With r2SCAN, we obtain for PaWB2 [Pnma] a V/N of 13.2 Å^3/atom.